Simulation summary

1. RhAl (rhodium aluminide) (Pm-3m), P trapped at a vacancy of Al, P next to 8 Rh and 6 Al: RPBE on rescaled r2SCAN geometries (remark: not checked against measurements; the small cell strains the interstitial, raising its energy) binding energy of interstitial P to the vacancy (positive if they attract, without zero-point energy) 4.38 eV, binding energy of interstitial P to the vacancy (positive if they attract, with zero-point energy from r2SCAN) 4.42 eV